{"compound": "Ca2Pd3NiAs4", "space_group": "P-4m2, no. 115", "system": "neutral nickel-on-arsenic antisite defect (Ni_As) (site 2 of 3), periodic cell with 30 atoms", "method": "r²SCAN", "density of electronic states g(E) within roughly 0.4 eV on either side of the Fermi level [states/eV per atom]": 0.524}
{"compound": "Y3PtAu2In3", "space_group": "P31m, no. 157", "system": "neutral yttrium-on-indium antisite defect (Y_In), periodic cell with 27 atoms", "method": "LDA", "density of electronic states g(E) within roughly 0.4 eV on either side of the Fermi level [states/eV per atom]": 0.547}
{"compound": "HfTi2Ni2Si3", "space_group": "Pm, no. 6", "system": "copper atom occupying a nickel lattice site (Cu_Ni) (5-fold site), 1 of 8 replaced", "method": "HSE06", "substitutional energy [eV]": 1.01}
{"compound": "Mn2Ga2Si", "space_group": "P-3m1", "system": "(0001) surface, 10.0 Å film", "method": "r2SCAN+SOC", "specific surface energy [J/m²]": 1.53}
{"compound": "SrNiSn2Ge", "space_group": "I4mm, no. 107", "system": "neutral vacancy on the strontium sublattice (V_Sr), periodic cell with 25 atoms", "method": "HSE03", "density of electronic states g(E) within roughly 0.4 eV on either side of the Fermi level [states/eV per atom]": 0.344}
{"compound": "ordered Hf1.5Zr0.5Rh", "space_group": "P4/mmm, no. 123", "system": "(110) surface, 4.6 Å thick", "method": "BEEF-vdW", "remark": "doubtful: it includes the strain energy of another functional's geometry", "specific surface energy [J/m²]": 1.68}
{"compound": "Ir3RhIn4", "space_group": "I4/mmm, no. 139", "system": "(100) surface, 11.4 Å thick", "method": "HSE06", "work function Φ [eV]": 4.77}
{"compound": "AuNiBi2", "space_group": "P-3m1, no. 164", "method": "GGA-PBEsol", "lowest optical-branch frequency at the BZ center (negative for an imaginary mode) [1/cm]": 79.48}